| crystal | space group | theory | result |
|---|---|---|---|
| CsLaGe2O6 | C2/c | r²SCAN | electron mass (at 3° from c) 0.41 m_e; electron mass (at 3° from the normal to the bc plane) 0.60 m_e; electron mass (along b) 0.61 m_e |
| Ba2SiO4 (barium orthosilicate) | P2_1/m | r²SCAN | electron mass (at 15° from [101]) 0.44 m_e; electron mass (along b) 0.46 m_e; electron mass (at 2° from [10−1]) 0.59 m_e |